Calculated properties

formula & symmetry & system & functional & remark & result \\
\hline
thermal ALD growth of NiSi on Ni,Si-terminated NiSi (010) (b < a < c) with NiCl₂ as the first reactant and SiH₄ as the second & - & doses: 10 Pa for 2 s then 100 Pa for 10 s, with 5 s purges & a mean-field microkinetic model on optB88-vdW//rev-vdW-DF2 (worse than guessing on published processes) & this model missed its lab check; growth may be false or begin too cold, as the functionals may put it too far downhill; growth from the precursor alone may be false; some by-products' volatility is assumed; saturation is unsure, as dense layers rebuild the surface; a dose's limit may be the assumed depth at some temperatures; near this end, the deposit may be partly another silicide or the metal & maximum ALD window temperature in a 50–400 °C scan 75 °C \\
hydroxylated wurtzite ZnO(10-10), with 3.0 terminal OH, 3.0 bridging OH and 3.0 H2O per nm² & - & C atom (in CHO2; bonded to H and 2 O) of reacted HCOOH (split into CHO2 (on Zn) and H (on O)), coverage 0.75 per nm² & r2SCAN ΔSCF on r2SCAN+rVV10 geometries & not checked against measurements; other products may be lower; less sure, as electrons probably drifted into a level that the hole pulls down & C 1s XPS chemical shift with respect to C bound to H and 2 O in gas-phase HCOOH -2.59 eV; carbon 1s shift, final-state (screening) part, relative to C bonded to H and 2 O in gaseous HCOOH -2.13 eV \\
Si dangling bond (backed by three O) with added O near the interface of SiO2 on Si0.75Ge0.25(110) strained to Si & - & 4.3 Å deep in a-SiO₂, measured from interface 2 & TASK & one site in one model; one charge is only metastable; a lower structure may be missing; the same calculation in HSE06 missed its lab check & Et − Ev (0/-1), Si₀.₇₅Ge₀.₂₅ -0.64 eV \\
amorphous In-Zn oxide (In:Zn = 1:2) & - & In atom (bonded to 4 O and 1 H; to 4 O without the defect; 1.86 Å from the defect) at an O vacancy holding two H (charge +2; as one H on metal and a hydroxyl; the missing O was bonded to 1 In and 3 Zn; nearest metals Zn at 1.7 Å, In at 1.9 Å, Zn at 2.2 Å, Zn at 2.7 Å and In at 3.3 Å) & HSE06 on r2SCAN geometries & such values missed their lab check, which had only other elements; a learned potential made the glass & ¹¹⁵In NQCC (C_Q) -181 MHz \\
ZrO₂(1̄11) (monoclinic, clean surface) & - & C atom (bonded to O and Co, and to O of the surface) of intact adsorbed dicobalt hexacarbonyl tert-butylacetylene, at a coverage of 0.75/nm² & r2SCAN ΔSCF on r2SCAN+rVV10 geometries & not checked against measurements; at best metastable, as a reacted form is lower & initial-state part of the C 1s shift (relative to C bonded to O and Co in gaseous CCTBA, a mean over 6 such atoms) 0.17 eV \\
ordered Hf₀.₅Zr₀.₅O₂ & Pc & interstitial O, polar orthorhombic phase, Hf and Zr in alternate (001) planes, charge -2, C1 symmetry, local vibrational mode: the only one & HSE06 at r2SCAN's lattice & its lab check passed, but had no case like this; may lie within the host's longitudinal optical band & ν_harm 807 cm⁻¹ \\
layered hexagonal (held flat) AlN with Mg on 25% of the cation sites and Hf on 25% of the cation sites, with the dopants filling adjacent basal planes in turn & - & σ = 0, Al₂₄Mg₁₂Hf₁₂N₄₈ supercell & LDA & not checked against measurements & a-axis lattice constant 3.509 Å; lattice constant c 4.205 Å \\
m-hafnium oxide & - & complex of C substituting for O and Sc substituting for Hf, most stable configuration of each charge state & DD-r2SCAN & not checked against measurements & relaxation volume ΔV_rel of the +3 charge state, Fermi energy at the valence band edge 2.6 Å³; Ω_rel for q = +3 with EF at the conduction-band minimum 6.4 Å³; biaxial strain coefficient of the formation energy ((001) plane, tensile strain positive) in charge state +3, Fermi energy at the valence-band maximum -80 meV/%; dE_f/dε (uniaxial stress ∥ [100], tensile ε > 0, q = +3, EF = E_VBM) 37 meV/% \\